Computed values

Q: What does r²SCAN give for CeLa3K3Se8 in R-3m?
A: The electronic band gap at the r2SCAN level without SOC is 1.30 eV.

Task: estimate the r²SCAN result for AuCuF5 in P-1.
Answer: absolute value of the spin moment μS at the Cu site (SOC included) 0.75 μ_B

Task: estimate the r2SCAN+rVV10 shifted to the HSE06 gap result for C9H14BrCl3 in P-1.
Answer: n∞ 1.71, clamped-ion dielectric permittivity ε(∞) 2.91, RI at 589 nm 1.73, double refraction at long wavelengths 0.099, birefringence (λ = 589 nm) 0.105 and Abbe's number 52

Q: What does r2SCAN+U give for Ni5Na3O10 in P-1?
A: The Weiss temperature is -11 K.

Task: estimate the r2SCAN+rVV10 result for gold(V) fluoride in C2/c.
Answer: average volume of gold atoms by Bader partitioning 11.9 Å³ and average volume of fluorine atoms by Bader partitioning 13.9 Å³

Q: What does r²SCAN give for Ba2Pt3InSn4 in P-4m2?
A: The R(450 nm) is 43 %, the R(550 nm) is 53 %, the R(633 nm) is 59 % and the R(650 nm) is 58 %.

Task: estimate the r²SCAN result for NiIrPt6 in I4/mmm.
Answer: E_form -0.02 eV per atom

Task: estimate the r²SCAN result for Sn3Pd2IrLa3 in P-62m.
Answer: imaginary part of the interband dielectric function at 3 eV 15 and imaginary part of the interband dielectric function at 5 eV 9.7

Q: What does r²SCAN give for Co3La5 in P-1?
A: The elastic stiffness constant C45 is -3.5 GPa, the elastic stiffness constant C46 is 0.6 GPa and the elastic stiffness constant C56 is -0.3 GPa.

Q: What does r²SCAN give for Pb3Li8 in R-3m?
A: The bulk modulus B0 is 27 GPa.

Q: What does HSE06 give for CsRbAu2Se2 in Amm2?
A: The calculated energy gap is 2.57 eV.

Task: estimate the r²SCAN result for HfRhPtAl in I-4m2.
Answer: volume per atom 15.7 Å3/atom

Task: estimate the r²SCAN result for Nb2Mo4Zn3C3 in C2/c.
Answer: 2p orbital population per C atom (occupied states) 3.1 and occupied C 2p band centre relative to EF -5.46 eV

Task: estimate the r²SCAN result for Ti6SiAs2 in P-62m.
Answer: bulk modulus B0 147 GPa

Task: estimate the r²SCAN result for Ti3Co4Cu in R-3m.
Answer: bulk modulus B0 167 GPa

Q: What does r²SCAN give for Au5Cu2La4 in P2/m?
A: The mean atoms-in-molecules (AIM) charge on La is 1.59 e, the mean atoms-in-molecules (AIM) charge on Cu is -0.49 e and the mean atoms-in-molecules (AIM) charge on Au is -1.07 e.

Task: estimate the r²SCAN result for AlPd3Ca3 in Cmcm.
Answer: 4d orbital population per Pd atom (occupied states) 9.6, occupied Pd 4d band centre relative to EF -3.23 eV, 3p orbital population per Al atom (occupied states) 2.5 and occupied Al 3p band centre relative to EF -2.67 eV

Task: estimate the r²SCAN result for Y2Ni4CuP3 in P-4m2.
Answer: 4d orbital population per Y atom (occupied states) 2.3, occupied Y 4d band centre relative to EF -3.23 eV, 3d orbital population per Ni atom (occupied states) 8.9, occupied Ni 3d band centre relative to EF -2.33 eV, 3d orbital population per Cu atom (occupied states) 9.7 and occupied Cu 3d band centre relative to EF -3.34 eV

Task: estimate the r²SCAN result for Ir9Ta2Zr in P4/mmm.
Answer: electric field gradient Vzz at Zr 1.09 ×10²¹ V/m², EFG asymmetry parameter η at the Zr site 0.00, absolute value of the nuclear quadrupole coupling constant of zirconium 4.64 MHz, maximum zirconium nuclear quadrupole resonance (NQR) frequency 1.39 MHz, electric field gradient Vzz at Ta -1.17 ×10²¹ V/m² and EFG asymmetry parameter η at the Ta site 0.00

Task: estimate the r²SCAN result for InAu8Ca3 in R3m.
Answer: average volume of calcium atoms by Bader partitioning 13.9 Å³, average volume of gold atoms by Bader partitioning 23.1 Å³ and average volume of indium atoms by Bader partitioning 23.5 Å³

Q: What does r²SCAN give for RuPtCa2O6 in C2/m?
A: The bulk modulus B0 is 187 GPa.

Task: estimate the r²SCAN result for K3RbSb2O5 in Cm.
Answer: average volume of rubidium atoms by Bader partitioning 27.4 Å³, average volume of potassium atoms by Bader partitioning 20.6 Å³, average volume of antimony atoms by Bader partitioning 28.1 Å³ and average volume of oxygen atoms by Bader partitioning 19.0 Å³

Q: What does r2SCAN with spin–orbit coupling give for C4H3Cl4O4Rb in P-1?
A: The SOC-induced valence-band spin splitting is 0.00 meV, the spin-splitting parameter α of the valence band is 0.00 eV Å, the conduction-band spin splitting is 0.00 meV and the spin-splitting coefficient α for conduction electrons is 0.00 eV Å.

Task: estimate the r2SCAN+rVV10 result for RbAgPuSeS2 in P21/m.
Answer: average volume of rubidium atoms by Bader partitioning 27.9 Å³, average volume of silver atoms by Bader partitioning 19.5 Å³, average volume of plutonium atoms by Bader partitioning 19.1 Å³, average volume of selenium atoms by Bader partitioning 35.4 Å³ and average volume of sulfur atoms by Bader partitioning 30.8 Å³